Simulation summary

formula & symmetry & system & method & computed widest gap near the Fermi level [eV] & computed gap between filled and empty levels [eV] \\
\hline
CaHI & - & 2D form & HSE06 & 4.878 & 4.878 \\
Y$_{3}$Sc$_{2}$In$_{2}$N$_{7}$ & Imm2, No. 44 & neutral O interstitial, calculated in a cell of 28 atoms & RS-DDH & 2.131 & 2.131 \\